Calculated properties

r2SCAN meta-GGA run on AlPd3Sc2 (P-3m1, no. 164), Cd_Al, 1 out of 8 finished: a = 4.558 Å, c lattice constant = 11.14 Å, doped-site bond distance d_avg, averaged over the 8 nearest neighbours = 2.891 Å, change in average atomic volume = 0.629 %
r²SCAN+rVV10 run on Mo2STe3 (P-6m2), Nb substituting for Mo (site 1 of 3), 1 in 12 finished: a = 3.455 Å, c lattice constant = 27.44 Å, doped-site bond distance d_avg, averaged over the 6 nearest neighbours = 2.517 Å, change in average atomic volume = 0.475 %
r2SCAN meta-GGA run on SrSnO3 (strontium stannate) (Imma, no. 74), Ag_Sn, with 12.5% silver finished: a = 5.692 Å, b-axis length = 8.112 Å, c lattice constant = 5.755 Å, doped-site bond distance d_avg, averaged over the 6 nearest neighbours = 2.092 Å, change in average atomic volume = 0.186 %
r2SCAN meta-GGA run on Hf4N2Si (Cmcm, no. 63), Al_Si, 1 out of 4 finished: a = 3.349 Å, b-axis length = 10.90 Å, c lattice constant = 11.33 Å, doped-site bond distance d_avg, averaged over the 6 nearest neighbours = 2.700 Å, change in average atomic volume = 0.715 %